DFT results

TiNbCN(1 1 0) surface (I41md, #109), d_slab = 9.2 Å | r²SCAN+SOC (remark: doubtful: it includes the strain energy of another functional's geometry) | γ_surf 3.0 J m-2
BeCd3Te4(1 0 0) surface (I-42m, #121), d_slab = 15.7 Å | DFT (r2SCAN) | γ_surf 0.7 J m-2